crystal  symmetry  system  theory  remark  result
lithium silver bromide LiAg3Br4  #12  (010)-oriented surface, 6.1 Å thick film  GGA-PBE  -  mean distance to the nearest neighbour 2.648 Å; distance between the film's outermost nuclei 4.141 Å; shortest distance between two atoms 2.447 Å
δ-tungsten mononitride  #187  (11-20)-oriented surface, 9.9 Å thick film  GGA-PBEsol  -  mean distance to the nearest neighbour 2.134 Å; distance between the film's outermost nuclei 8.376 Å; shortest distance between two atoms 2.086 Å
In2GaSb2As  #8  (010)-oriented surface, 6.7 Å thick film  GGA-PBE  -  mean distance to the nearest neighbour 2.629 Å; distance between the film's outermost nuclei 5.155 Å; shortest distance between two atoms 2.450 Å
intermetallic Ni2Cu  #164  (11-20)-oriented surface, 3.8 Å thick film  GGA-PBE  -  mean distance to the nearest neighbour 2.387 Å; distance between the film's outermost nuclei 2.488 Å; shortest distance between two atoms 2.286 Å
HfSnO4  Cmmm  (010) surface, 3.5 Å film  GGA-PBE  -  mean distance to the nearest neighbour 2.055 Å; distance between the film's outermost nuclei 2.612 Å; shortest distance between two atoms 2.035 Å
ThTe2I2  C2/m  sheet, 3 layers  r2SCAN+D3(BJ)  -  mean distance to the nearest neighbour 2.992 Å; height between the outermost atoms 19.55 Å; mean spacing of the layers 7.301 Å
Ga2NP  #160  (11-20)-oriented surface, 7.0 Å thick film  r²SCAN  -  mean distance to the nearest neighbour 2.010 Å; distance between the film's outermost nuclei 6.320 Å; shortest distance between two atoms 1.874 Å
RuRh  R-3m  (11-20) surface, 5.3 Å film  GGA-PBEsol  -  mean distance to the nearest neighbour 2.530 Å; distance between the film's outermost nuclei 3.781 Å; shortest distance between two atoms 2.520 Å
3R-copper indium oxide  -  (10-10)-oriented surface, 3.9 Å thick film  GGA-PBE  -  mean distance to the nearest neighbour 1.880 Å; distance between the film's outermost nuclei 3.144 Å
cadmium  #139  (110)-oriented surface, 13.6 Å thick film  r²SCAN  -  mean distance to the nearest neighbour 2.917 Å; distance between the film's outermost nuclei 11.08 Å; shortest distance between two atoms 2.917 Å
gallium aluminum arsenide Ga2AlAs3  #119  (100)-oriented surface, 4.1 Å thick film  GGA-PBE  -  mean distance to the nearest neighbour 2.430 Å; distance between the film's outermost nuclei 2.861 Å; shortest distance between two atoms 2.421 Å
anti-CdCl2-type cesium oxide  -  (11-20)-oriented surface, 10.3 Å thick film  r²SCAN  -  mean distance to the nearest neighbour 2.710 Å; distance between the film's outermost nuclei 8.697 Å; shortest distance between two atoms 2.601 Å
PbSi2Ge3  #44  (010)-oriented surface, 18.4 Å thick film  GGA-PBEsol  -  mean distance to the nearest neighbour 2.463 Å; distance between the film's outermost nuclei 17.58 Å; shortest distance between two atoms 2.384 Å
ordered Zr0.2Ti0.8N  #87  (001)-oriented surface, 8.6 Å thick film  GGA-PBEsol  -  mean distance to the nearest neighbour 2.034 Å; distance between the film's outermost nuclei 6.574 Å; shortest distance between two atoms 1.965 Å
intermetallic NiAuCu2In2  #156  (11-20)-oriented surface, 8.8 Å thick film  GGA-PBEsol  -  mean distance to the nearest neighbour 2.583 Å; distance between the film's outermost nuclei 7.396 Å; shortest distance between two atoms 2.481 Å
ordered Rb0.5K0.5Br0.5I0.5  #123  (110)-oriented surface, 10.6 Å thick film  GGA-PBE  -  mean distance to the nearest neighbour 3.499 Å; distance between the film's outermost nuclei 7.247 Å; shortest distance between two atoms 3.439 Å
MoPt2-type VNi2  -  (001)-oriented surface, 3.7 Å thick film  LDA  -  mean distance to the nearest neighbour 2.466 Å; distance between the film's outermost nuclei 2.474 Å; shortest distance between two atoms 2.466 Å
magnesium cadmium zinc oxide MgCdZnO3  #8  (010)-oriented surface, 10.0 Å thick film  GGA-PBEsol  -  mean distance to the nearest neighbour 1.962 Å; distance between the film's outermost nuclei 8.477 Å; shortest distance between two atoms 1.843 Å
BiSbS3  #160  2D sheet, thickness of 2 layers  PBE+D3(BJ)  -  mean distance to the nearest neighbour 2.736 Å; height between the outermost atoms 15.71 Å; mean spacing of the layers 9.151 Å
InGa2P2Sb  #119  (100)-oriented surface, 4.1 Å thick film  GGA-PBEsol  -  mean distance to the nearest neighbour 2.399 Å; distance between the film's outermost nuclei 4.081 Å; shortest distance between two atoms 2.285 Å
titanium niobium silicide TiNbSi4  #51  (100)-oriented surface, 5.4 Å thick film  GGA-PBEsol  -  mean distance to the nearest neighbour 2.478 Å; distance between the film's outermost nuclei 3.864 Å; shortest distance between two atoms 2.354 Å
A-type yttrium oxide  #164  (0001)-oriented surface, 17.7 Å thick film  GGA-PBE  -  mean distance to the nearest neighbour 2.283 Å; distance between the film's outermost nuclei 16.06 Å; shortest distance between two atoms 2.206 Å
ordered GaSe0.5S0.5  #164  2D sheet, thickness of 3 layers  PBE+D3(BJ)  -  mean distance to the nearest neighbour 2.418 Å; height between the outermost atoms 20.49 Å; mean spacing of the layers 7.870 Å
iron nickel boride FeNiB2  #31  (100)-oriented surface, 4.6 Å thick film  GGA-PBEsol  doubtful  mean distance to the nearest neighbour 1.936 Å; distance between the film's outermost nuclei 3.149 Å; shortest distance between two atoms 1.828 Å